Task: estimate the LAK on r²SCAN geometries result for the metal atom (of those within 4 Å) whose 1s level changes most at interstitial H (charge +1) in amorphous In-Ga-Zn oxide (In:Ga:Zn = 4:1:1) (remark: such values missed their lab check, which had only other elements; a learned potential made the glass; some sites aren't minima in HSE06; some sites include a lasting rearrangement of the glass).
Answer: mean magnitude of the ¹¹⁵In quadrupolar coupling constant C_Q over 22 sites where that atom is In 211 MHz, minimum magnitude of the ¹¹⁵In quadrupolar coupling constant C_Q over 22 In sites 79 MHz, ¹¹⁵In C_Q magnitude (max. of 22 In sites) 343 MHz, standard deviation (1σ) of the magnitude of the ¹¹⁵In quadrupolar coupling constant C_Q over 22 In sites 71 MHz, average absolute ¹¹⁵In quadrupole coupling constant C_Q for the 10 sites where In is bonded to 5 O 244 MHz and average absolute ¹¹⁵In quadrupole coupling constant C_Q for the 12 sites where In is bonded to 6 O 184 MHz

Task: estimate the LAK on r²SCAN geometries result for the metal atom (of those within 4 Å) whose 1s level changes most at interstitial H (charge +1) in amorphous 2:1:1 indium-gallium-zinc oxide (remark: such values missed their lab check, which had only other elements; a learned potential made the glass; some sites include a lasting rearrangement of the glass).
Answer: mean magnitude of the ¹¹⁵In quadrupolar coupling constant C_Q over 19 sites where that atom is In 243 MHz, minimum magnitude of the ¹¹⁵In quadrupolar coupling constant C_Q over 19 In sites 117 MHz, ¹¹⁵In C_Q magnitude (max. of 19 In sites) 361 MHz, standard deviation (1σ) of the magnitude of the ¹¹⁵In quadrupolar coupling constant C_Q over 19 In sites 75 MHz and average absolute ¹¹⁵In quadrupole coupling constant C_Q for the 11 sites where In is bonded to 5 O 245 MHz